Simulation summary

LDA predicts that BaAuBi (space group P6_3/mmc, No. 194) has a ΔHf of -0.8 eV per atom.
r2SCAN gives HgScAlSe2Te2 (space group C2, No. 5) a direction-averaged hole mass mh (harmonic mean) of 1.110 m_0.
HSE06 predicts that CaNb2S6 (space group C2/m, No. 12) (uniaxial [100] strain of -3%) has a distance from niobium to the furthest atom in its first coordination sphere of 2.790 Å and a mean strain normal to the load axis of 1.098 %.
PBEsol predicts that K2CuCoH6 (space group P-3m1, No. 164) has an elastic constant C33 of 172.9 GPa, an elastic constant C44 of 6.85 GPa, a Voigt-Reuss-Hill Poisson ratio ν_VRH of 0.263, a polycrystalline longitudinal elastic wave velocity vl of 4.345 km s⁻¹, a transverse wave speed cT in a polycrystalline solid of 2.464 km s⁻¹ and a θD from elastic constants of 352.5 K.